Task: estimate the HSE06 result for SnCrCs4Br12 (R-3m).
Answer: highest spin magnetic moment among all atomic sites 2.849 μ_B

Q: What does PBEsol give for CdYCu4 (F-43m) (remark: without LO-TO splitting)?
A: The highest Γ-point phonon frequency is 269 1/cm.